First-principles data

Ni (111) on top of Ga2O3 (0001) (corundum structure) / r2SCAN+rVV10 with HSE06 band edges / electron injection barrier 2.01 eV; vs measured: Ni on Ga2O3: Schottky barrier for electrons = 1.13 eV (film, XPS)
YGe3 (001)/RbTmO2 (0001) Schottky contact / r2SCAN+rVV10 with HSE06 band edges (remark: this method failed a lab check: a barrier's change between two metals on one substrate; 4f levels left out) / electron injection barrier 4.34 eV / hole injection barrier 0.774 eV